First-principles data

G0W0@ωB97X-D3(BJ)//ωB97X-D3(BJ) run on gaseous SnCp2, name: bis(cyclopentadienyl)tin (remark: not checked against measurements) finished: binding energy of the occupied level numbered 8 from the HOMO, degenerate sets counted once = 15.2 eV, binding energy of the occupied level numbered 9 from the HOMO, degenerate sets counted once = 17.2 eV, binding energy of the occupied level numbered 10 from the HOMO, degenerate sets counted once = 17.7 eV, binding energy of the occupied level numbered 11 from the HOMO, degenerate sets counted once = 22.1 eV, binding energy of the occupied level numbered 12 from the HOMO, degenerate sets counted once = 26.5 eV
G0W0@ωB97X-D3(BJ)//ωB97X-D3(BJ) run on gaseous SnH3(hmds), name: (bis(trimethylsilyl)amido)trihydridotin (remark: not checked against measurements) finished: binding energy of the occupied level numbered 8 from the HOMO, degenerate sets counted once = 12.2 eV, binding energy of the occupied level numbered 9 from the HOMO, degenerate sets counted once = 13.4 eV, binding energy of the occupied level numbered 10 from the HOMO, degenerate sets counted once = 13.7 eV, binding energy of the occupied level numbered 11 from the HOMO, degenerate sets counted once = 14.2 eV, binding energy of the occupied level numbered 12 from the HOMO, degenerate sets counted once = 14.5 eV, binding energy of the occupied level numbered 13 from the HOMO, degenerate sets counted once = 14.9 eV
G0W0@ωB97X-D3(BJ)//ωB97X-D3(BJ) run on gaseous AlH3(thf), name: trihydrido(tetrahydrofuran)aluminium (remark: not checked against measurements) finished: binding energy of the occupied level numbered 8 from the HOMO, degenerate sets counted once = 15.8 eV, binding energy of the occupied level numbered 9 from the HOMO, degenerate sets counted once = 16.8 eV, binding energy of the occupied level numbered 10 from the HOMO, degenerate sets counted once = 18.1 eV, binding energy of the occupied level numbered 11 from the HOMO, degenerate sets counted once = 18.5 eV, binding energy of the occupied level numbered 12 from the HOMO, degenerate sets counted once = 20.8 eV, binding energy of the occupied level numbered 13 from the HOMO, degenerate sets counted once = 21.2 eV
G0W0@ωB97X-D3(BJ)//ωB97X-D3(BJ) run on gaseous SnFI, name: fluoroiodotin (remark: not checked against measurements) finished: binding energy of the occupied level numbered 8 from the HOMO, degenerate sets counted once = 34.8 eV